{"formula": "LiO2Br", "sg": "Cmcm, #63", "xc": "MACE-MPA-0+D3(BJ) (machine-learned potential)", "E_f [eV atom⁻¹]": -0.91}
{"formula": "Mo5Ru2", "sg": "C2/m, #12", "xc": "HISS", "average DOS within approximately ±0.2 eV of the Fermi level [states/eV per atom]": 0.530}
{"formula": "Sr2LuNbO6", "sg": "C2/m", "xc": "HSEsol", "computed direct band gap [eV]": 4.777}
{"formula": "CsCN5O2", "sg": "Cc, #9", "xc": "G0W0+BSE", "binding energy E_b of the lowest-energy direct exciton [eV]": 3.880, "energy of the first bright exciton [eV]": 4.943}